First-principles data

Crystal	Space group	Case	Functional	Remark	Result
perovskite Ti3AlC	-	+2.4% biaxial strain parallel to (001)	HSE06	-	DOS within ~0.2 eV of EF 0.484 states/eV per atom; energy difference ΔE with respect to the unstrained lattice 19.50 meV/atom; ⟨σ∥⟩ (tension positive) 8.512 GPa
Mg3Mn2HgS6 (magnesium manganese mercury sulfide)	P3m1	-	PBEsol	not the ground state	heat of formation -0.87 eV atom⁻¹
Zr-Nb-V compound ZrNbV4	F-43m	-	r²SCAN	-	volume 15.7 Å³ per atom
Tl2AgIrCl6	P-3m1	on the lattice of Cs2AgIrCl6	M06-HF	-	calculated energy band gap 8.97 eV